Calculated properties

KC2N2Br [C2/m] / PBE0+SOC / calculated band gap E_g: 7.35 eV